Calculated properties

HSE06 run on MgGa2SnN4 (space group Pm), neutral O interstitial, 32-atom cell, from the pure elements finished: defect formation energy = 0.69 eV
AM05 run on CaNb₂Ru₃ (space group No. 123), Au replacing Ru (14-fold site), 1 in 12 finished: density of states within about 0.4 eV of the Fermi energy = 0.691 states/eV per atom